DFT results

[r²SCAN] Nb3V8Sn (space group P3m1): EFG tensor eigenvalue Vzz for Sn = 1.12 ×10²¹ V/m², tin electric field gradient (EFG) asymmetry parameter = 0.00
[r²SCAN] KRhP4O12 (space group No. 12): EFG tensor eigenvalue Vzz for K = 1.54 ×10²¹ V/m², potassium electric field gradient (EFG) asymmetry parameter = 0.96, K quadrupolar coupling constant CQ (absolute value) = 2.24 MHz, K NQR frequency ν_NQR (highest line) = 1.28 MHz, EFG tensor eigenvalue Vzz for Rh = 3.58 ×10²¹ V/m², rhodium electric field gradient (EFG) asymmetry parameter = 0.21
[r²SCAN] painite (CaAl9ZrO15(BO3)): EFG tensor eigenvalue Vzz for Ca = 7.57 ×10²¹ V/m², calcium electric field gradient (EFG) asymmetry parameter = 0.00, Ca quadrupolar coupling constant CQ (absolute value) = 7.47 MHz, Ca NQR frequency ν_NQR (highest line) = 1.60 MHz, EFG tensor eigenvalue Vzz for Zr = -10.2 ×10²¹ V/m², zirconium electric field gradient (EFG) asymmetry parameter = 0.00
[r²SCAN+rVV10] 3R-Lu2CCl2: EFG tensor eigenvalue Vzz for Cl = 0.74 ×10²¹ V/m², chlorine electric field gradient (EFG) asymmetry parameter = 0.00, Cl quadrupolar coupling constant CQ (absolute value) = 1.47 MHz, Cl NQR frequency ν_NQR (highest line) = 0.735 MHz
[r²SCAN] Mg8Ni2In (space group C2/m): EFG tensor eigenvalue Vzz for Ni = -0.76 ×10²¹ V/m², nickel electric field gradient (EFG) asymmetry parameter = 0.75, Ni quadrupolar coupling constant CQ (absolute value) = 2.98 MHz, Ni NQR frequency ν_NQR (highest line) = 1.62 MHz, EFG tensor eigenvalue Vzz for In = -7.27 ×10²¹ V/m², indium electric field gradient (EFG) asymmetry parameter = 0.89
[r²SCAN+rVV10] CsSeO2F (space group No. 11): EFG tensor eigenvalue Vzz for Cs = -2.87 ×10²¹ V/m², cesium electric field gradient (EFG) asymmetry parameter = 0.38, Cs quadrupolar coupling constant CQ (absolute value) = 0.238 MHz, Cs NQR frequency ν_NQR (highest line) = 0.050 MHz, EFG tensor eigenvalue Vzz for Se = -39.5 ×10²¹ V/m², selenium electric field gradient (EFG) asymmetry parameter = 0.85
[r²SCAN] CaRu2Ga2C (space group No. 123): EFG tensor eigenvalue Vzz for Ca = -1.25 ×10²¹ V/m², calcium electric field gradient (EFG) asymmetry parameter = 0.00, Ca quadrupolar coupling constant CQ (absolute value) = 1.23 MHz, Ca NQR frequency ν_NQR (highest line) = 0.264 MHz, EFG tensor eigenvalue Vzz for Ru = -5.73 ×10²¹ V/m², ruthenium electric field gradient (EFG) asymmetry parameter = 0.26
[r²SCAN+U] Li2V6O15 (space group C2/m): EFG tensor eigenvalue Vzz for Li = 0.12 ×10²¹ V/m², lithium electric field gradient (EFG) asymmetry parameter = 0.54, Li quadrupolar coupling constant CQ (absolute value) = 0.116 MHz, Li NQR frequency ν_NQR (highest line) = 0.061 MHz